| Formula | Symmetry | Case | Theory | Remark | Result |
|---|---|---|---|---|---|
| Co5Pt2 | C2/m | - | N12 | - | density of electronic states g(E) within roughly 0.2 eV on either side of the Fermi level 1.077 states/eV per atom; DOS spin polarization near E_F -69.82 %; maximum local spin moment 1.660 μB |
| (112̄0) BaCu₂Rh surface | R3̄m, No. 166 | 6.4 Å slab | rev-vdW-DF2 | - | density of electronic states g(E) within roughly 0.2 eV on either side of the Fermi level 0.683 states/eV per atom |
| (101̄0) As₂Hf₆V surface | P6̄2m, No. 189 | 19.1 Å slab | HISS | - | density of electronic states g(E) within roughly 0.2 eV on either side of the Fermi level 0.467 states/eV per atom |
| Ca4RhAu3 | R-3m | (10-10) surface, 7.2 Å film | r2SCAN+D3(BJ)+SOC | doubtful | density of electronic states g(E) within roughly 0.2 eV on either side of the Fermi level 0.348 states/eV per atom |
| IrB | Pnma | (010) surface, 7.6 Å film | LDA | - | density of electronic states g(E) within roughly 0.2 eV on either side of the Fermi level 0.247 states/eV per atom |
| Ag₂Co₂Cu | C2/m, No. 12 | - | HSE12s | - | density of electronic states g(E) within roughly 0.2 eV on either side of the Fermi level 0.300 states/eV per atom; DOS spin polarization near E_F -30.92 %; maximum local spin moment 2.366 μB |
| (101̄0) Al₃AuSi₂Y₃ surface | P6̄2m, No. 189 | 6.0 Å slab | LDA | - | density of electronic states g(E) within roughly 0.2 eV on either side of the Fermi level 0.313 states/eV per atom |
| Co₂NiTa | - | (0001)-oriented slab, ca. 12 Å thick, in the ordered crystal's own setting, outermost Co sites occupied by Ru | HSE06 | - | density of electronic states g(E) within roughly 0.2 eV on either side of the Fermi level 0.641 states/eV per atom |
| (101̄1) Co₃Ni₂ surface | R3̄m, No. 166 | 8.5 Å slab | r²SCAN | - | density of electronic states g(E) within roughly 0.2 eV on either side of the Fermi level 0.861 states/eV per atom; DOS spin polarization near E_F -66.38 %; maximum local spin moment 2.044 μB |
| (100) dinickel silicide surface | P4/nmm, No. 129 | 8.5 Å slab | r2SCAN+rVV10 | - | density of electronic states g(E) within roughly 0.2 eV on either side of the Fermi level 0.343 states/eV per atom |
| (010) CoIn₂ surface | Fddd, No. 70 | 9.4 Å slab | PBEsol | - | density of electronic states g(E) within roughly 0.2 eV on either side of the Fermi level 0.820 states/eV per atom; DOS spin polarization near E_F -36.34 %; maximum local spin moment 0.894 μB |
| lithium | - | (0001)-oriented slab, thickness ~15 Å, Mn replacing the outermost Li atoms | TASK | - | density of electronic states g(E) within roughly 0.2 eV on either side of the Fermi level 0.541 states/eV per atom; DOS spin polarization near E_F -32.39 %; maximum local spin moment 4.344 μB |